compound	system	method	remark	NQCC C_Q for ¹⁷O [MHz]
amorphous InGaZnO4 with a low mass density of 4.75 g cm⁻³	O atom (bonded to 2 In and 1 Ga; 2.95 Å from the defect) at interstitial H (charge -1; as a hydroxyl; nearest metals Ga at 2.4 Å, Zn at 2.7 Å, In at 2.7 Å, In at 2.9 Å and Ga at 2.9 Å)	HSE06 on r2SCAN geometries	such values missed their lab check; a learned potential made the glass; it may ionize in a larger cell; metals trap two of the electrons, and in HSE06 such forms are almost never as stable as charge +1; the sign means little, as η is near 1	-4.53